Computed values

CuTa2O6 in P-1
functional: DFT-r2SCAN
second-order elastic constant C24: 21.1 GPa
second-order elastic constant C25: 30.5 GPa
second-order elastic constant C26: 11.3 GPa
second-order elastic constant C34: 7.9 GPa
second-order elastic constant C35: 46.3 GPa
second-order elastic constant C36: 5.7 GPa

CaLaCu2O5 in P4/mmm
functional: DFT-r2SCAN
second-order elastic constant C11: 327 GPa
second-order elastic constant C12: 136 GPa
second-order elastic constant C13: 59.8 GPa
second-order elastic constant C33: 215 GPa
second-order elastic constant C44: 55.0 GPa
second-order elastic constant C66: 115 GPa

Ca4Ni3Cu in Pmm2
functional: DFT-r2SCAN
second-order elastic constant C11: 85.0 GPa
second-order elastic constant C12: 27.0 GPa
second-order elastic constant C13: 35.6 GPa
second-order elastic constant C22: 69.8 GPa
second-order elastic constant C23: 33.5 GPa
second-order elastic constant C33: 57.6 GPa

weissbergite (TlSbS2) in P-1
functional: r2SCAN+rVV10
second-order elastic constant C11: 47.9 GPa
second-order elastic constant C12: 15.7 GPa
second-order elastic constant C13: 11.3 GPa
second-order elastic constant C22: 39.5 GPa
second-order elastic constant C23: 15.3 GPa
second-order elastic constant C33: 69.8 GPa

Sc2MgCu3 in P-3m1
functional: DFT-r2SCAN
second-order elastic constant C11: 152 GPa
second-order elastic constant C12: 64.4 GPa
second-order elastic constant C13: 51.8 GPa
second-order elastic constant C33: 163 GPa
second-order elastic constant C44: 39.7 GPa
second-order elastic constant C14: 11.2 GPa

La4RuAu in C2/c
functional: DFT-r2SCAN
second-order elastic constant C11: 68.4 GPa
second-order elastic constant C12: 36.0 GPa
second-order elastic constant C13: 25.5 GPa
second-order elastic constant C22: 75.4 GPa
second-order elastic constant C23: 24.5 GPa
second-order elastic constant C33: 55.2 GPa

TmCr4Al8 in I4/mmm
functional: DFT-r2SCAN
second-order elastic constant C11: 237 GPa
second-order elastic constant C12: 29.9 GPa
second-order elastic constant C13: 41.7 GPa
second-order elastic constant C33: 190 GPa
second-order elastic constant C44: 88.2 GPa
second-order elastic constant C66: 75.1 GPa

SrCa4Zn5 in P4/mmm
functional: DFT-r2SCAN
second-order elastic constant C11: 56.6 GPa
second-order elastic constant C12: 23.6 GPa
second-order elastic constant C13: 23.5 GPa
second-order elastic constant C33: 57.2 GPa
second-order elastic constant C44: 29.8 GPa
second-order elastic constant C66: 31.9 GPa

Ti2CF2 MXene
functional: r2SCAN+rVV10
second-order elastic constant C11: 289 GPa
second-order elastic constant C12: 106 GPa
second-order elastic constant C13: 31.9 GPa
second-order elastic constant C33: 72.0 GPa
second-order elastic constant C44: 31.6 GPa
second-order elastic constant C14: 1.0 GPa

La2Rh4PtSb3 in P-4m2
functional: DFT-r2SCAN
second-order elastic constant C11: 145 GPa
second-order elastic constant C12: 95.6 GPa
second-order elastic constant C13: 133 GPa
second-order elastic constant C33: 133 GPa
second-order elastic constant C44: 30.6 GPa
second-order elastic constant C66: 41.7 GPa

Sc3CF3 in R-3
functional: r2SCAN+rVV10
second-order elastic constant C15: 0.2 GPa

Ba3Zn5 in P6_3/mmc
functional: DFT-r2SCAN
second-order elastic constant C11: 46.7 GPa
second-order elastic constant C12: 23.4 GPa
second-order elastic constant C13: 21.5 GPa
second-order elastic constant C33: 60.8 GPa
second-order elastic constant C44: 14.8 GPa

C7H11N3O2S in P-1
functional: r2SCAN+rVV10
second-order elastic constant C45: -2.1 GPa
second-order elastic constant C46: 0.2 GPa
second-order elastic constant C56: 0.3 GPa

NiTi3S6 in R-3
functional: DFT-r2SCAN
second-order elastic constant C11: 160 GPa
second-order elastic constant C12: 30.4 GPa
second-order elastic constant C13: 28.5 GPa
second-order elastic constant C33: 118 GPa
second-order elastic constant C44: 41.7 GPa
second-order elastic constant C14: -1.2 GPa

Ca3Mg4Ge4 in Immm
functional: DFT-r2SCAN
second-order elastic constant C11: 108 GPa
second-order elastic constant C12: 39.9 GPa
second-order elastic constant C13: 15.1 GPa
second-order elastic constant C22: 84.4 GPa
second-order elastic constant C23: 24.5 GPa
second-order elastic constant C33: 125 GPa

ZrTaSi in Pnma
functional: DFT-r2SCAN
second-order elastic constant C11: 286 GPa
second-order elastic constant C12: 136 GPa
second-order elastic constant C13: 90.0 GPa
second-order elastic constant C22: 246 GPa
second-order elastic constant C23: 110 GPa
second-order elastic constant C33: 334 GPa

Ta8Ir in I4/mmm
functional: DFT-r2SCAN
second-order elastic constant C11: 318 GPa
second-order elastic constant C12: 163 GPa
second-order elastic constant C13: 186 GPa
second-order elastic constant C33: 290 GPa
second-order elastic constant C44: 72.0 GPa
second-order elastic constant C66: 64.3 GPa

LaMg4Co in Pmma
functional: DFT-r2SCAN
second-order elastic constant C44: 29.6 GPa
second-order elastic constant C55: 36.8 GPa
second-order elastic constant C66: 42.7 GPa

RbSrVS4 in P2_1/m
functional: r2SCAN+rVV10
second-order elastic constant C11: 35.7 GPa
second-order elastic constant C12: 10.8 GPa
second-order elastic constant C13: 16.2 GPa
second-order elastic constant C22: 46.1 GPa
second-order elastic constant C23: 11.1 GPa
second-order elastic constant C33: 39.7 GPa

Sr6Ga2N in P2_1/c
functional: DFT-r2SCAN
second-order elastic constant C44: 21.2 GPa
second-order elastic constant C55: 16.5 GPa
second-order elastic constant C66: 14.7 GPa
second-order elastic constant C15: -0.5 GPa
second-order elastic constant C25: -2.8 GPa
second-order elastic constant C35: 2.5 GPa

C11H15N3O3 in P2_1
functional: r2SCAN+rVV10
second-order elastic constant C44: 8.2 GPa
second-order elastic constant C55: 8.7 GPa
second-order elastic constant C66: 5.5 GPa
second-order elastic constant C15: 1.9 GPa
second-order elastic constant C25: -1.9 GPa
second-order elastic constant C35: 0.6 GPa

Ca3Pt4As4 in Pmmm
functional: DFT-r2SCAN
second-order elastic constant C11: 116 GPa
second-order elastic constant C12: 48.4 GPa
second-order elastic constant C13: 65.1 GPa
second-order elastic constant C22: 187 GPa
second-order elastic constant C23: 104 GPa
second-order elastic constant C33: 215 GPa

ScTi2NiIr2Al3 in Amm2
functional: DFT-r2SCAN
second-order elastic constant C11: 218 GPa
second-order elastic constant C12: 122 GPa
second-order elastic constant C13: 127 GPa
second-order elastic constant C22: 276 GPa
second-order elastic constant C23: 118 GPa
second-order elastic constant C33: 269 GPa

LaMgB12 in P4/mmm
functional: DFT-r2SCAN
second-order elastic constant C11: 453 GPa
second-order elastic constant C12: 27.8 GPa
second-order elastic constant C13: 25.3 GPa
second-order elastic constant C33: 438 GPa
second-order elastic constant C44: 11.4 GPa
second-order elastic constant C66: 41.2 GPa